With r2SCAN, we obtain for Ba2MgF6 [I4/mmm] (+0.75% biaxial strain in the (001) plane) a lattice strain perpendicular to the (001) planes of -0.764 %.
Calculations on In4SbPBi2 [I-4] (ε_biax = +2% in the (001) plane) with r2SCAN yield a lattice strain perpendicular to the (001) planes of -2.240 %.
With r2SCAN, we obtain for YScV2O8 [I-4] (ε_biax = -0.75% in the (001) plane) a lattice strain perpendicular to the (001) planes of 0.724 %.
Calculations on GaAl2N3 [I-4m2] (ε_biax = -1% in the (001) plane) with PBEsol yield a lattice strain perpendicular to the (001) planes of 1.097 %.
With r2SCAN, we obtain for Al3PAs2 [I-4m2] (-1% biaxial strain in the (001) plane) a lattice strain perpendicular to the (001) planes of 0.953 %.
Calculations on Ni2CuSn [I4/mmm] (+2% biaxial strain in the (001) plane) with r2SCAN yield a lattice strain perpendicular to the (001) planes of -3.604 %.
With r2SCAN, we obtain for NbRh2Al3 [P4/mmm] (ε_biax = -1% in the (001) plane) a lattice strain perpendicular to the (001) planes of 1.050 %.
With r2SCAN, we obtain for TiSnO4 [I-4m2] (+4.5% biaxial strain in the (001) plane) a lattice strain perpendicular to the (001) planes of -4.873 %.
Calculations on Cs2WO2S2 [C2/c] (-1.5% biaxial strain in the (001) plane) with r2SCAN yield a lattice strain perpendicular to the (001) planes of 0.944 %.
With r2SCAN, we obtain for Mg2CdZn2S5 [I-4m2] (-1.5% biaxial strain in the (001) plane) a lattice strain perpendicular to the (001) planes of 1.903 %.
Calculations on PdPtAgGa [I4/mmm] (ε_biax = -1% in the (001) plane) with r2SCAN yield a lattice strain perpendicular to the (001) planes of 1.378 %.
With r2SCAN, we obtain for anti-ThCr2Si2-type La2BiO2 (ε_biax = -1.6% in the (001) plane) a lattice strain perpendicular to the (001) planes of 1.238 %.
Calculations on Be2ZnHgS4 [P-42m] (ε_biax = -0.5% in the (001) plane) with r2SCAN yield a lattice strain perpendicular to the (001) planes of 0.516 %.
With r2SCAN, we obtain for Y4Au3Li [P4/mmm] (+2.4% biaxial strain in the (001) plane) a lattice strain perpendicular to the (001) planes of -2.022 %.
Calculations on In2AlAsSb2 [I-4m2] (+4.5% biaxial strain in the (001) plane) with r2SCAN yield a lattice strain perpendicular to the (001) planes of -4.788 %.
Calculations on KGaSnS4 [I-4] (-0.75% biaxial strain in the (001) plane) with r2SCAN yield a lattice strain perpendicular to the (001) planes of 0.880 %.
Calculations on Zr2Si [I4/mcm] (ε_biax = -0.8% in the (001) plane) with r2SCAN yield a lattice strain perpendicular to the (001) planes of 0.488 %.
Calculations on Mg5ZnO6 [P4/mmm] (+1% biaxial strain in the (001) plane) with r2SCAN yield a lattice strain perpendicular to the (001) planes of -0.682 %.
Calculations on Ba3PtO4 [I4/mmm] (+0.5% biaxial strain in the (001) plane) with r2SCAN yield a lattice strain perpendicular to the (001) planes of -0.265 %.
Calculations on NaLiCdTiO4 [I-4] (ε_biax = +3% in the (001) plane) with r2SCAN yield a lattice strain perpendicular to the (001) planes of -5.993 %.
With r2SCAN, we obtain for Rb2CaCl2I2 [I4/mmm] (ε_biax = +1% in the (001) plane) a lattice strain perpendicular to the (001) planes of -0.416 %.
With r2SCAN, we obtain for tetragonal YNbO4 [I41/a] (+2.4% biaxial strain in the (001) plane) a lattice strain perpendicular to the (001) planes of -1.462 %.
With r2SCAN, we obtain for Ta2Co [I4/mcm] (ε_biax = -2% in the (001) plane) a lattice strain perpendicular to the (001) planes of 1.546 %.
With HSE06, we obtain for Rb2MnI4 [I4/mmm] (ε_biax = -0.75% in the (001) plane) a lattice strain perpendicular to the (001) planes of 0.545 %.